Mg2Zn2CdO5 in Cm was studied in MS-PBEl, where its m_h* (harmonic average over directions) equals 1.307 m₀ and its formation energy referenced to the Imm2 phases of Mg2Zn3O5 and Mg2Cd3O5 equals 4.570 meV atom⁻¹.
Ba1 Br6 Ca2 in P-31m, #162 was studied in TASK, where its m_h* (harmonic average over directions) equals 3.250 m₀.
Within TASK, CaZrH6 in Fm-3m is found to have a m_h* (harmonic average over directions) of 1.100 m₀.
Within OFR2, Al1 K1 S2 in I-4m2, #119 is found to have a m_h* (harmonic average over directions) of 1.142 m₀.
Al2 C2 Ca1 in P-3m1, #164 was studied in DFT-PBEsol, where its m_h* (harmonic average over directions) equals 0.461 m₀, its Hill shear modulus equals 113.0 GPa, its Young's modulus E in the Hill approximation equals 263.1 GPa, its stiffness matrix element C11 equals 306.7 GPa and its stiffness matrix element C12 equals 63.76 GPa.
Mg2GeO4 in Imma was studied in r²SCAN+D3(BJ) (remark: doubtful), where its m_h* (harmonic average over directions) equals 2.436 m₀.
F6 Li1 Pt1 Rb1 in P312, #149 was studied in DFT-PBEsol (remark: doubtful), where its m_h* (harmonic average over directions) equals 6.660 m₀.
Within DFT-PBEsol, kiddcreekite Cu6SnWS8 is found to have a m_h* (harmonic average over directions) of 0.334 m₀, a Hill shear modulus of 24.99 GPa, a Young's modulus E in the Hill approximation of 66.65 GPa, a stiffness matrix element C11 of 89.59 GPa, a stiffness matrix element C12 of 55.12 GPa and a stiffness matrix element C44 of 32.06 GPa.